compound & space group & system & functional & remark & theoretical smallest direct gap [eV] & experiment \\
\hline
ordered MoS$_{0.5}$Se$_{1.5}$ & P3m1 & - & GW (G₀W₀@LDA) & doubtful & 1.549 & - \\
InB$_{3}$N$_{4}$ & P$\bar{6}$m2 & - & DFT (PBE) & - & 0.237 & - \\
TlCaF$_{3}$ & Pm$\bar{3}$m & - & DFT (r2SCAN) & - & 4.937 & - \\
HfSn$_{2}$GeO$_{8}$ & Pmmm & biaxially strained by -0.8% in the (100) plane & DFT (PBE) & - & 1.150 & - \\
K$_{4}$HI$_{3}$ & P4/mmm & at the lattice parameters of K$_{4}$HBr$_{3}$ & PBE+D3 & - & 3.664 & - \\
scandium orthoaluminate & R3c & - & hybrid DFT (HSE06) & - & 6.819 & - \\
BaAg$_{2}$S$_{2}$ & P$\bar{3}$m1 & biaxially strained by -3% in the (10$\bar{1}$0) plane & HSE06@PBE & - & 2.000 & - \\
rhombohedral aluminum trifluoride & - & - & DFT (r2SCAN) & - & 8.796 & band gap 11.0 eV (approximate value) \\